r²SCAN+rVV10 gives SnLa₂Sb₄ [P4̄m2] a PDOS(EF) of lanthanum 5d orbitals per eV per atom of La of 0.28, a PDOS(EF) of lanthanum 4f orbitals per eV per atom of La of 0.072, a PDOS(EF) of tin 5s orbitals per eV per atom of Sn of 0.19, a PDOS(EF) of tin 5p orbitals per eV per atom of Sn of 0.14, a PDOS(EF) of antimony 5s orbitals per eV per atom of Sb of 0.029 and a PDOS(EF) of antimony 5p orbitals per eV per atom of Sb of 0.23.
DFT-r2SCAN predicts that ErPS [Pnma] has an effective mass of electrons of 0.28 m0.
DFT-r2SCAN predicts that In₆Au₅ [C2/m] has a hyperbolic window width of 0.00 eV and an absorptive part ε2 of the interband dielectric function averaged from 800 to 2500 nm of 69.
DFT-r2SCAN predicts that Cu₆OF₁₁ [P1] has a density of electronic states at εF of 0.060 per eV per atom.
DFT-r2SCAN predicts that the 99Ru Mössbauer spectrum of LaSc5Ru6 [Immm] has a mean isomer shift δ with respect to metallic ruthenium of -0.18 mm/s.
DFT-r2SCAN gives Y2Rh12P7 [P-3] an ε2 at 3 eV excluding the intraband (Drude) term of 13 and an ε2 at 5 eV excluding the intraband (Drude) term of 9.1.
r²SCAN+U+rVV10 predicts that CoLaCsCl₆ [C2] has a net magnetization of 0.33 μB per atom.
r²SCAN+rVV10 gives Ba2AgAu4Sb3 [P-4m2] a D_calc of 9.98 g/cm³.
DFT-r2SCAN gives ZnCu₃Y₃ [C2/m] a formation energy per atom of -0.26 eV per atom.
DFT-r2SCAN predicts that Zn3Ga2Al3 [Immm] has an ε2 at 3 eV excluding the intraband (Drude) term of 7.9 and an ε2 at 5 eV excluding the intraband (Drude) term of 1.2.
DFT-r2SCAN predicts that Au₃V₂ [P4/nmm] has an ε2 at 3 eV excluding the intraband (Drude) term of 16 and an ε2 at 5 eV excluding the intraband (Drude) term of 11.
DFT-HSE06 predicts that MnCs₃I₅ [I4/mcm] has a computed band-gap energy of 4.17 eV.